Calculated properties

monoclinic BaBiO3 [C2/m] | GW (G0W0@HSE06) | computed VBM–CBM gap 1.08 eV
Ce5Ga3 [I4/mcm] | r2SCAN | computed VBM–CBM gap 0.00 eV
Ca3MnNb3N8 [R-3m] | r2SCAN | computed VBM–CBM gap 0.00 eV
Cr3Cl5F [Cmmm] | HSE06 | computed VBM–CBM gap 3.34 eV